DFT results

Within DFT (PBEsol), Co₈V [I4/mmm] (remark: doubtful) is found to have an a-axis lattice constant of 7.379 angstrom, a lattice constant c of 3.467 angstrom, a density ρ of 9.192 g/cc, an average nearest-neighbor distance ⟨dNN⟩ of 2.432 angstrom and a smallest interatomic separation of 2.423 angstrom.

yttrium disulfide [P1̄] was studied in hybrid DFT (HSE06), where its a-axis lattice constant equals 8.796 angstrom, its unit-cell edge length b equals 4.296 angstrom, its lattice constant c equals 7.285 angstrom, its density ρ equals 3.710 g/cc, its average nearest-neighbor distance ⟨dNN⟩ equals 2.505 angstrom and its nearest-neighbor distance averaged over S atoms equals 2.394 angstrom. Measurements on YS2 (phase not stated) find a density of 4.35 g/cm³ (x-ray).

Within DFT (PBEsol), NbIr [P21/m] is found to have an a-axis lattice constant of 2.820 angstrom, a unit-cell edge length b of 4.575 angstrom, a lattice constant c of 4.898 angstrom, a density ρ of 15.04 g/cc, an average nearest-neighbor distance ⟨dNN⟩ of 2.635 angstrom and a conventional unit-cell parameter β of 95.07 deg. Measurements on NbIr (L1_0, P4/mmm) find a density of 15.2 g/cm³.

Within DFT (r2SCAN), Ge incorporated on the Ga sublattice (5-fold site) in Ga₆La [P4/nbm] (1/24 substitution) is found to have an a-axis lattice constant of 6.080 angstrom, a lattice constant c of 7.666 angstrom, an average nearest-neighbor distance at the 5-coordinate dopant site of 2.677 angstrom and a lattice volume change on a per-atom basis of -0.472 %.